Calculated properties

rev-vdW-DF2 predicts that VPtSe3Te (Cm) ((100) in-plane biaxial strain of +1%) has an atomic volume of 22.0 Å³ per atom.

LDA gives RuPtPdCu (F-43m) (remark: doubtful: it includes the strain energy of another functional's geometry) an enthalpy of formation of 0.33 eV/atom.

r2SCAN gives Cd6S5Se (R3m) (at 0.5 GPa) a lattice constant a of 4.180 Å, a lattice parameter c of 61.39 Å, a mass density of 4.901 g cm⁻³, an average nearest-neighbor distance ⟨dNN⟩ of 2.549 Å, a min. Se–1NN distance of 2.614 Å and a longest Se bond length in the first coordination shell of 2.647 Å.

revTPSS predicts that TlNbO4 (P2/c) (remark: doubtful) has a hole effective mass (harmonic mean over directions) of 1.241 mₑ.

PET-OMat-S+D3(BJ) (machine-learned potential) predicts that Cd2Mn2SSe3 (P1) has a Hill shear modulus of 12.80 GPa, a VRH-averaged elastic modulus E of 35.53 GPa, a Poisson's ratio (Voigt–Reuss–Hill average) of 0.387, a longitudinal wave velocity of the polycrystalline aggregate of 3.776 km/s, a transverse sound velocity vt of the polycrystalline aggregate of 1.619 km/s and a θD from the mean sound velocity of 184.7 K.

optB86b-vdW gives C11H12FAtN4O3 (P1) an effective mass of electrons of 2.01 mₑ.

PBEsol gives CrPt5 (P4/mmm) ((001) in-plane biaxial strain of -0.5%) a DOS within ~0.2 eV of EF of 1.220 states/eV per atom, a near-EF spin polarization of 3.73 %, a maximum site-projected spin moment of 0.355 μ_B, a MCA energy (positive for easy-axis anisotropy) of -0.011 meV atom⁻¹, a MAE per unit volume (positive for easy-axis anisotropy) of -0.128 MJ/m³ and an orbital magnetic moment of the most magnetic element of 0.008 μ_B.

PBEsol+SOC gives HgCd3Se3Te (P3m1) (lattice fixed to that of HgZn3Se3Te) a theoretical bandgap of 0.00 eV.

PBEsol predicts that Fe2Ni3Cu (P4/mmm) ((110) in-plane biaxial strain of -1.5%) has a DOS within ~0.2 eV of EF of 0.744 states/eV per atom, a near-EF spin polarization of -38.89 %, a maximum site-projected spin moment of 2.505 μ_B, a strain energy per atom of 3.725 meV atom⁻¹ and an avg. in-plane stress (+ = tension) of -3.814 GPa.

HSE06 predicts that Y3Sc3Al2N8 (R3m) (uniaxial strain ε = +0.75% along [1-100]) has a theoretical direct gap Eg,dir of 1.846 eV, a strain energy per atom of 0.569 meV atom⁻¹ and a tension-positive uniaxial stress of 2.056 GPa.

rev-vdW-DF2 predicts that AsSb (P21/m) has an enthalpy of formation of 0.10 eV/atom.

r2SCAN+D3(BJ) predicts that C6H4ClNO (P21) (at 1.5 gigapascals) (remark: doubtful) has an effective mass of electrons of 5.04 mₑ.